PtCu2 (P-3m1, #164) / PET-OMat-S (machine-learned potential) / G_Hill 70.01 GPa / VRH Young's modulus 185.4 GPa / single-crystal elastic constant C11 305.3 GPa / single-crystal elastic constant C12 125.9 GPa / single-crystal elastic constant C13 109.4 GPa / single-crystal elastic constant C33 282.8 GPa